DFT results

Crystal  Space group  Case  Functional  Result
ordered Hf<sub>0.75</sub>Ti<sub>0.25</sub>N  R-3m, rhombohedral  -  r2SCAN  formation energy per atom -1.88 eV/atom
Mg2GeS4  Pnma  interstitial S  HSE06  transition level ε(+2/0) measured from the VBM 0.76 eV; transition level ε(+2/0) measured down from the CBM 2.73 eV; transition level ε(0/-2) measured from the VBM 3.15 eV; transition level ε(0/-2) measured down from the CBM 0.35 eV